{"compound": "Pd in place of one Al atom 4.0 Å below the Al-terminated Al3Ta(110) surface", "method": "RPBE on rescaled rev-vdW-DF2 geometries", "remark": "the same calculation in rev-vdW-DF2 missed its lab check on pure metals", "E_f(Pd_Al) with respect to solid Pd and Al [eV]": 0.34}
{"compound": "initially bare rutile GeO2(110), after replacing 1.9 O per nm² by 2 Cl each", "system": "removal of one surface atom as GeCl4(g), 1.07 nm² cell", "method": "rev-vdW-DF2//r²SCAN+rVV10", "remark": "not checked against measurements; an upper bound; sensitive to the slab's thickness", "energy of removal at the most favourable site found, using surface ligands where any are needed [eV]": 2.59}
{"compound": "gaseous AuCl(PH3)", "system": "name: chloro(phosphine)gold", "method": "G0W0@ωB97X-D3(BJ)//ωB97X-D3(BJ)", "remark": "not checked against measurements", "electron binding energy of occupied level 1, numbered downward from the highest with degenerate levels taken together [eV]": 9.7, "electron binding energy of occupied level 2, numbered downward from the highest with degenerate levels taken together [eV]": 10.3, "electron binding energy of occupied level 3, numbered downward from the highest with degenerate levels taken together [eV]": 11.4, "electron binding energy of occupied level 4, numbered downward from the highest with degenerate levels taken together [eV]": 11.5, "electron binding energy of occupied level 5, numbered downward from the highest with degenerate levels taken together [eV]": 12.4, "electron binding energy of occupied level 6, numbered downward from the highest with degenerate levels taken together [eV]": 15.1}
{"compound": "MgO", "space_group": "Fm-3m", "system": "Ga on Mg's site, charge 0, spin 1/2, about Oh symmetry, nucleus: Mg with 6 O at 2.10 to 2.11 Å, 5.16 Å from the atom with the most spin, mean of 24 alike", "method": "DFT-HSE06", "remark": "this charge is never the stable one; the isotropic part lacks core polarization", "magnesium-25 hyperfine interaction along the principal axis of weakest coupling [MHz]": -0.46, "²⁵Mg HFC principal component A_ii (middle in magnitude) [MHz]": -0.47, "²⁵Mg principal hyperfine coupling constant of largest magnitude [MHz]": -0.56}
{"compound": "a bilayer of GaSe-type Ga2SSe (S-Ga-Ga-Se from the bottom) midway between AbbA BaaB and AbbA CbbC stacking", "system": "sites lettered from the bottom, anions in capitals", "method": "r²SCAN+rVV10", "remark": "not checked against measurements", "relative stacking energy (reference: AbbA BaaB) [meV per unit cell]": 14.28, "interlayer separation measured between the facing planes of atoms [Å]": 3.365, "potential step (top vacuum minus bottom vacuum) [mV]": 430.8}
{"compound": "alpha-quartz SiO2", "system": "Zr incorporated on the Si sublattice next to S incorporated on the O sublattice, net spin 0 μB at charge +2 and 1 μB at charge +1, in a metastable form at charge +1", "method": "DFT-r2SCAN", "remark": "it has rearranged away from the named sites; one vibration describes it poorly; from an extrapolated curve; such values missed their lab check", "Huang–Rhys factor S for relaxation in charge state +2 from the geometry of charge state +1": 62}
{"compound": "cubic Dy2O3", "system": "Co incorporated on the Dy sublattice, on the 8a site with 6 O neighbours at a mean 2.28 Å", "method": "r²SCAN with HSE06 band edges", "remark": "such peaks were too low in GaN; this method missed its lab check on levels", "PL peak position for radiative electron capture by the 0 charge state [eV]": 2.17}
{"compound": "amorphous Si3N4 terminated with 4.3 F atoms and 4.3 NH groups per nm²", "system": "etch step (*N)2(*NH)SiF + HCl(g) → (*N)(*NH)SiClF + *NH (HCl breaking the Si-N back bond (to *N)), at the Si that starts bonded to F at 1.59, N at 1.69, N at 1.80 and N at 1.84 Å, whose 1.80 Å bond breaks, 1.16 nm² cell", "method": "HSE06-D3(BJ)//r²SCAN+rVV10", "remark": "a ligand bridges two atoms, which the equation doesn't show; its edge-sharing tetrahedra may be unusually reactive; one patch of a glass that a learned potential made; one site of one small amorphous model; the surface is metastable, as it has a lower form", "calculated thin-slab band gap including surface states with the products adsorbed [eV]": 5.12}
{"compound": "gallium zinc oxide (amorphous, 1 Ga per 1 Zn)", "system": "Ga atom (with a share of the trapped electrons; neighbours O at 1.88 and 1.92 Å; H at 1.65 Å; nearest metal Ga at 2.52 Å; 1.15 Å from the defect) at an O vacancy holding one H (charge -1; as H on metal; the missing O was bonded to 2 Ga and 1 Zn; nearest metals Ga at 1.2 Å, Ga at 1.7 Å, Zn at 2.7 Å, Ga at 3.5 Å and Zn at 3.6 Å)", "method": "HSE06 on r²SCAN geometries", "remark": "such values missed their lab check; a learned potential made the glass; metals trap two of the electrons", "⁷¹Ga quadrupole coupling constant (C_Q) [MHz]": -22.0, "EFG tensor asymmetry": 0.52}
{"compound": "scandium and hydrogen co-doped monoclinic Hf0.5Zr0.5O2 (P21/c) with cation-site and anion-site dopant fractions of 6.25% and 3.12% respectively", "system": "stress-free, one quasi-random Hf15Zr15Sc2O62H2 cell", "method": "HSE06 on r²SCAN+rVV10 geometries", "remark": "not checked against measurements", "energy relative to the polar orthorhombic Pca2_1 phase [meV per formula unit]": -71.1}
{"compound": "Al(CH3)3 on Al/Ni-terminated NiAl(110) in the presence of preadsorbed PF3 (2.1 × 10¹⁴ cm⁻²)", "system": "0.94 nm² cell", "method": "rev-vdW-DF2", "smallest bond length between Al of the adsorbate and Ni of the surface [Å]": 2.52, "shortest aluminum-aluminum bond from adsorbate to surface [Å]": 2.76, "smallest bond length between C of the adsorbate and Al of the surface [Å]": 2.16, "longest Al-C bond length in the adsorbate [Å]": 2.25}
{"compound": "S diffusion along the coincidence interface of Cu(111) with C-terminated 3C-SiC(-1-1-1)", "system": "matched at 13:9 surface cells, rotated by 13.9°, SiC strained by -1.4% and -1.4%", "method": "DFT-r2SCAN", "remark": "this method missed its lab check; an idealized interface", "energy of substitutional S relative to the lowest-energy S configuration there [eV]": 0.00, "energy of the S–vacancy pair on the Cu lattice sites above the S ground-state configuration there [eV]": 0.44}